DFT (r2SCAN) run on La₂Rh₂In₃(100) slab [C2/m, No. 12], 9.4-Å-thick slab finished: mean distance to the nearest neighbour = 2.612 Å, distance between the film's outermost nuclei = 7.665 Å, shortest distance between two atoms = 2.447 Å
DFT (PBEsol) run on KLi₂AsBr₆(112̄0) slab [R3̄, No. 148], 6.7-Å-thick slab finished: mean distance to the nearest neighbour = 2.564 Å, distance between the film's outermost nuclei = 4.844 Å, shortest distance between two atoms = 2.413 Å
DFT (r2SCAN) run on L12 Fe3Pt [Pm-3m], (311) surface, 5.5 Å film finished: mean distance to the nearest neighbour = 2.518 Å, distance between the film's outermost nuclei = 4.360 Å, shortest distance between two atoms = 2.452 Å
DFT (PBEsol) run on NbV2Ga2, (001) film, about 10 Å thick ({110} on the underlying tetragonal axes), with Ta for the outermost V finished: mean distance to the nearest neighbour = 2.612 Å, height between the outermost atoms = 8.514 Å, distance from a replaced site to the nearest atom of the rest of the film = 2.599 Å
hybrid DFT (HSE06) run on RaGaAs(112̄0) slab [P3m1, No. 156], 6.5-Å-thick slab finished: mean distance to the nearest neighbour = 2.819 Å, distance between the film's outermost nuclei = 4.694 Å, shortest distance between two atoms = 2.527 Å
DFT (r2SCAN) run on AgCu₆(110) slab [Immm, No. 71], 10.5-Å-thick slab finished: mean distance to the nearest neighbour = 2.511 Å, distance between the film's outermost nuclei = 8.813 Å, shortest distance between two atoms = 2.469 Å
DFT (r2SCAN) run on Mo4Cr3 [I4/mmm], (100) surface, 7.5 Å film finished: mean distance to the nearest neighbour = 2.460 Å, distance between the film's outermost nuclei = 5.971 Å, shortest distance between two atoms = 2.326 Å
hybrid DFT (HSE06) run on Cs₄BeP₂(101̄0) slab [R3̄m, No. 166], 8.6-Å-thick slab finished: mean distance to the nearest neighbour = 2.831 Å, distance between the film's outermost nuclei = 11.13 Å, shortest distance between two atoms = 1.975 Å
DFT (PBEsol) run on Bi₃SbSe₆(010) slab [P2₁/m, No. 11], 4.1-Å-thick slab finished: mean distance to the nearest neighbour = 2.639 Å, distance between the film's outermost nuclei = 3.565 Å, shortest distance between two atoms = 2.594 Å
DFT (r2SCAN) run on Ni₂AlP(010) slab [P2₁/c, No. 14], 8.2-Å-thick slab finished: mean distance to the nearest neighbour = 2.247 Å, distance between the film's outermost nuclei = 7.675 Å, shortest distance between two atoms = 2.139 Å
DFT (r2SCAN) run on ZrNbSb(001) slab [I4/mmm, No. 139], 7.4-Å-thick slab finished: mean distance to the nearest neighbour = 2.912 Å, distance between the film's outermost nuclei = 4.428 Å, shortest distance between two atoms = 2.911 Å
DFT (r2SCAN) run on Ti₄TaN₄(100) slab [I4/m, No. 87], 10.0-Å-thick slab finished: mean distance to the nearest neighbour = 2.019 Å, distance between the film's outermost nuclei = 9.345 Å, shortest distance between two atoms = 1.929 Å
DFT (PBEsol) run on Ba₄PbAt₄, (001)-oriented slab, film thickness ~11 Å, plane indexed on the ordered lattice, Br replacing the outermost At atoms finished: mean distance to the nearest neighbour = 3.313 Å, height between the outermost atoms = 7.853 Å, distance from a replaced site to the nearest atom of the rest of the film = 3.174 Å
r2SCAN+D3(BJ) run on ZrTi₂Sn₂Se₁₀ [C2/m, No. 12], freestanding sheet, layer count 2 finished: mean distance to the nearest neighbour = 2.609 Å, height between the outermost atoms = 9.434 Å, mean spacing of the layers = 6.183 Å
DFT (r2SCAN) run on Hf2TaNbO8 [Cmm2], (010) surface, 10.2 Å film finished: mean distance to the nearest neighbour = 1.970 Å, distance between the film's outermost nuclei = 9.384 Å, shortest distance between two atoms = 1.857 Å
DFT (r2SCAN) run on rutile-type PdF2 [P42/mnm], (001) surface, 6.9 Å film finished: mean distance to the nearest neighbour = 1.999 Å, distance between the film's outermost nuclei = 5.164 Å, shortest distance between two atoms = 1.975 Å
hybrid DFT (HSE06) run on HgZn₃STe₃(010) slab [Amm2, No. 38], 8.5-Å-thick slab finished: mean distance to the nearest neighbour = 2.515 Å, distance between the film's outermost nuclei = 8.955 Å, shortest distance between two atoms = 2.325 Å
DFT (r2SCAN) run on Bi₂InS₄Cl(010) slab [C2/m, No. 12], 7.8-Å-thick slab finished: mean distance to the nearest neighbour = 2.550 Å, distance between the film's outermost nuclei = 7.019 Å, shortest distance between two atoms = 2.430 Å
hybrid DFT (HSE06) run on In3AlO6 [P-6m2], (11-20) surface, 5.1 Å film finished: mean distance to the nearest neighbour = 1.946 Å, distance between the film's outermost nuclei = 3.805 Å, shortest distance between two atoms = 1.765 Å
DFT (r2SCAN) run on Mg5In [R32], (10-10) surface, 9.5 Å film finished: mean distance to the nearest neighbour = 3.081 Å, distance between the film's outermost nuclei = 7.935 Å, shortest distance between two atoms = 3.018 Å
DFT (r2SCAN) run on BaMoF₆(112̄0) slab [R3̄m, No. 166], 3.7-Å-thick slab finished: mean distance to the nearest neighbour = 2.044 Å, distance between the film's outermost nuclei = 2.630 Å, shortest distance between two atoms = 1.939 Å
DFT (r2SCAN) run on LaCuZnGa₂(100) slab [I4̄m2, No. 119], 6.4-Å-thick slab finished: mean distance to the nearest neighbour = 2.612 Å, distance between the film's outermost nuclei = 4.456 Å, shortest distance between two atoms = 2.412 Å
DFT (r2SCAN) run on BaSr2Zn4 [Immm], (100) surface, 8.8 Å film finished: mean distance to the nearest neighbour = 2.893 Å, distance between the film's outermost nuclei = 7.445 Å, shortest distance between two atoms = 2.569 Å
DFT (r2SCAN) run on Au₃Ag₄In₂(100) slab [C2/m, No. 12], 8.8-Å-thick slab finished: mean distance to the nearest neighbour = 2.835 Å, distance between the film's outermost nuclei = 7.503 Å, shortest distance between two atoms = 2.805 Å